- N on Si's site near the interface of SiO2 on Si(001) (model 3), distance from interface 1 into the Si: 3.9 Å: r²SCAN (remark: one site in one model; the same calculation in HSE06 missed its lab check) defect level (0/-1) above E_V of silicon 0.45 eV